Sb8Te9 (R-3m) / r2SCAN+rVV10 / 5s-projected local density of states at the Fermi level per eV per antimony atom: 0.001 / 5p-projected local density of states at the Fermi level per eV per antimony atom: 0.014 / 5s-projected local density of states at the Fermi level per eV per tellurium atom: 0.002 / 5p-projected local density of states at the Fermi level per eV per tellurium atom: 0.004
La2Cu3ZnAl4 (P-4m2) / r²SCAN / modulus of rigidity (G): 45.5 GPa / Young's modulus (Y): 116 GPa / Poisson coefficient: 0.28 / mass density: 5.61 g/cm^3 / bulk modulus: 86.9 GPa / universal anisotropy index A^U: 0.49
Ag2PbNpBr8 (P-1) / r2SCAN+rVV10 / on-site magnetic moment m_Np: 2.98 μ_B
YMoFe11 (Imm2) / r²SCAN / mean Bader charge on yttrium atoms: 1.67 e / mean Bader charge on molybdenum atoms: 0.26 e / mean Bader charge on iron atoms: -0.18 e